Simulation summary

Crystal	Space group	Functional	Result
AuInGeS3	Cmcm	r2SCAN	zz component of the Au electric-field-gradient tensor in its principal axis system -43.0 ×10²¹ V/m²; quadrupole asymmetry parameter for gold 0.11; size of the Au NMR quadrupolar coupling CQ 569 MHz; highest pure quadrupole resonance frequency of gold 285 MHz
Zn2AuLaGe	Imm2	r2SCAN	zz component of the Au electric-field-gradient tensor in its principal axis system 11.9 ×10²¹ V/m²; quadrupole asymmetry parameter for gold 0.99
RbHgBrF2	P21/m	r2SCAN+rVV10	zz component of the Hg electric-field-gradient tensor in its principal axis system -26.7 ×10²¹ V/m²; quadrupole asymmetry parameter for mercury 0.89
AlPt6Hf	P4/mmm	r2SCAN	zz component of the Hf electric-field-gradient tensor in its principal axis system 0.58 ×10²¹ V/m²; size of the Hf NMR quadrupolar coupling CQ 47.0 MHz; highest pure quadrupole resonance frequency of hafnium 10.1 MHz
YAuSi3	P2/m	r2SCAN	zz component of the Au electric-field-gradient tensor in its principal axis system -17.8 ×10²¹ V/m²; quadrupole asymmetry parameter for gold 0.09; size of the Au NMR quadrupolar coupling CQ 236 MHz; highest pure quadrupole resonance frequency of gold 118 MHz
IrBiCl6	C2	r2SCAN+rVV10	zz component of the Ir electric-field-gradient tensor in its principal axis system -2.09 ×10²¹ V/m²; quadrupole asymmetry parameter for iridium 0.80
Sn2PtBa	Cmcm	r2SCAN	zz component of the Pt electric-field-gradient tensor in its principal axis system 8.87 ×10²¹ V/m²; quadrupole asymmetry parameter for platinum 0.97
La6CoPtIn2	P-1	r2SCAN	zz component of the Pt electric-field-gradient tensor in its principal axis system 11.2 ×10²¹ V/m²; quadrupole asymmetry parameter for platinum 0.32
Pt2ScCa2	C2/c	r2SCAN	zz component of the Pt electric-field-gradient tensor in its principal axis system 19.7 ×10²¹ V/m²; quadrupole asymmetry parameter for platinum 0.60
MgIrSi2	Cmcm	r2SCAN	zz component of the Ir electric-field-gradient tensor in its principal axis system -11.6 ×10²¹ V/m²; quadrupole asymmetry parameter for iridium 0.08
In6IrSr	P4/mmm	r2SCAN	zz component of the Ir electric-field-gradient tensor in its principal axis system -0.35 ×10²¹ V/m²; quadrupole asymmetry parameter for iridium 0.00
Al2AuMgLa	Imm2	r2SCAN	zz component of the Au electric-field-gradient tensor in its principal axis system 12.5 ×10²¹ V/m²; quadrupole asymmetry parameter for gold 0.66; size of the Au NMR quadrupolar coupling CQ 165 MHz; highest pure quadrupole resonance frequency of gold 88.4 MHz
PtRhRuMo	Pmmm	r2SCAN	zz component of the Mo electric-field-gradient tensor in its principal axis system 0.61 ×10²¹ V/m²; quadrupole asymmetry parameter for molybdenum 0.31; size of the Mo NMR quadrupolar coupling CQ 0.325 MHz; highest pure quadrupole resonance frequency of molybdenum 0.096 MHz; zz component of the Ru electric-field-gradient tensor in its principal axis system -1.37 ×10²¹ V/m²; quadrupole asymmetry parameter for ruthenium 0.37
InAuPt	Pmc21	r2SCAN	zz component of the Pt electric-field-gradient tensor in its principal axis system -7.94 ×10²¹ V/m²; quadrupole asymmetry parameter for platinum 0.38
Na2Tl2IrO6	C2/m	r2SCAN	zz component of the Ir electric-field-gradient tensor in its principal axis system 13.9 ×10²¹ V/m²; quadrupole asymmetry parameter for iridium 0.37; size of the Ir NMR quadrupolar coupling CQ 274 MHz; highest pure quadrupole resonance frequency of iridium 140 MHz
IrNiFe14	Cmmm	r2SCAN	zz component of the Ir electric-field-gradient tensor in its principal axis system 13.6 ×10²¹ V/m²; quadrupole asymmetry parameter for iridium 0.22
AuAgLa6	I4/mmm	r2SCAN	zz component of the Ag electric-field-gradient tensor in its principal axis system -5.93 ×10²¹ V/m²; zz component of the Au electric-field-gradient tensor in its principal axis system -10.2 ×10²¹ V/m²; quadrupole asymmetry parameter for gold 0.00; size of the Au NMR quadrupolar coupling CQ 136 MHz; highest pure quadrupole resonance frequency of gold 67.8 MHz
CuAu2Zn	I4/mmm	r2SCAN	zz component of the Au electric-field-gradient tensor in its principal axis system -2.22 ×10²¹ V/m²; quadrupole asymmetry parameter for gold 0.00
Au2Rb6H3Br	C2/m	r2SCAN+rVV10	zz component of the Au electric-field-gradient tensor in its principal axis system 22.0 ×10²¹ V/m²; quadrupole asymmetry parameter for gold 0.22; size of the Au NMR quadrupolar coupling CQ 291 MHz; highest pure quadrupole resonance frequency of gold 147 MHz
CaPtCuGa2	I-4m2	r2SCAN	zz component of the Pt electric-field-gradient tensor in its principal axis system -3.63 ×10²¹ V/m²; quadrupole asymmetry parameter for platinum 0.00
Al3Cu2IrZr2Hf	Amm2	r2SCAN	zz component of the Ir electric-field-gradient tensor in its principal axis system -13.7 ×10²¹ V/m²; quadrupole asymmetry parameter for iridium 0.07; size of the Ir NMR quadrupolar coupling CQ 270 MHz; highest pure quadrupole resonance frequency of iridium 135 MHz
Sc6IrAs2	P-62m	r2SCAN	zz component of the Ir electric-field-gradient tensor in its principal axis system 20.9 ×10²¹ V/m²; quadrupole asymmetry parameter for iridium 0.00; size of the Ir NMR quadrupolar coupling CQ 413 MHz; highest pure quadrupole resonance frequency of iridium 206 MHz
CsAuPSe2S	C2/m	r2SCAN+rVV10	zz component of the Au electric-field-gradient tensor in its principal axis system -49.1 ×10²¹ V/m²; quadrupole asymmetry parameter for gold 0.06
AuAgO2	Pmna	r2SCAN	zz component of the Au electric-field-gradient tensor in its principal axis system 19.2 ×10²¹ V/m²; quadrupole asymmetry parameter for gold 0.19; size of the Au NMR quadrupolar coupling CQ 255 MHz; highest pure quadrupole resonance frequency of gold 128 MHz